DFT results

Task: estimate the PBE+D3+SOC result for a (10-10) slab of MgTe (magnesium telluride) (thickness of about 12 Å, with substitution of the outermost Te by Se).
Answer: ionization potential (IP) 5.7 eV